Calculated properties

compound; symmetry; case; functional; γ_surf [J/m²]
Sc3WRe5 (01-18); #166; -; r2SCAN meta-GGA; 2.88
HoNiGe3 (131); #65; no spin; r2SCAN meta-GGA; 1.09
HfW2O6 (011); #62; -; r2SCAN meta-GGA; 1.41
Al3ReO6 (01-12); #148; -; r2SCAN meta-GGA; 1.64